According to PET-MAD-S 1.6+D3(BJ) (machine-learned potential), orthorhombic K$_{2}$Au$_{2}$I$_{3}$Cl$_{3}$ [Fmm2] has a lowest optical phonon at the zone centre (negative if imaginary) of -53.68 cm⁻¹. According to PET-OMAD-S+D3(BJ) (machine-learned potential), orthorhombic In$_{5}$P$_{2}$As$_{2}$Sb [Imm2] (+1.5% biaxial strain in the (001) plane) has a volume of 27.6 Å³ per atom. At the DFT (PBEsol) level, tetragonal Pb$_{2}$ZrTiO$_{6}$ [P4mm] shows a shear modulus (Hill average) of 45.49 GPa, a Young's modulus (Hill average) of 120.4 GPa, an elastic constant C11 of 247.0 GPa, an elastic constant C12 of 81.13 GPa and an elastic constant C13 of 83.63 GPa. Experiment gives PbZr0.5Ti0.5O3 (alloy) a shear modulus of 30 GPa (ceramic, sample possibly porous). At the r2SCAN meta-GGA level, SnCdS2 [P4/mmm] shows a volume of 22.3 Å³ per atom. At the DFT (PBEsol) level, orthorhombic Nb$_{2}$TiVO$_{8}$ [Pmmm] (+3% biaxial strain in the (001) plane) shows a longest distance from Ti to its first shell of neighbours of 2.047 Å and a strain normal to the (001) plane of -1.386 %. According to DFT (PBE), orthorhombic Ru$_{3}$Co$_{5}$ [Pmm2] (on the lattice of Fe3Co5) has a mean distance to the nearest neighbour of 2.398 Å and a mean distance from the Ru site to its 8 nearest neighbours of 2.505 Å. At the r2SCAN meta-GGA level, orthorhombic ordered Ge$_{0.5}$Sn$_{0.5}$O$_{2}$ [Cmmm] shows a hole mass (harmonic mean over directions) of 1.373 m_e, a shear modulus (Hill average) of 118.0 GPa, a Young's modulus (Hill average) of 302.2 GPa, a Poisson's ratio (Hill average) of 0.281 and a longitudinal speed of sound in a polycrystal of 7.645 km/s. According to DFT (PBE), NaLiClBr [R3m] has an elastic constant C33 of 46.65 GPa, an elastic constant C44 of 13.30 GPa, a Poisson's ratio (Hill average) of 0.300, a longitudinal speed of sound in a polycrystal of 3.806 km/s, a transverse speed of sound in a polycrystal of 2.033 km/s and an elastic Debye temperature of 241.2 K.